First-principles data

When HfTiN2 [R-3m] (temperature: 1600) is calculated with PET-MAD, by classical dynamics at 300 K, the coefficient of linear thermal expansion (CLTE) at room temperature from MD simulations using a universal machine-learning potential is 9.4 10⁻⁶/K.

We ran PET-MAD, by classical dynamics at 300 K on Hf4Pd [I4/mmm] (temperature: 1200) and found that its coefficient of linear thermal expansion (CLTE) at room temperature from MD simulations using a universal machine-learning potential is 9.3 10⁻⁶/K.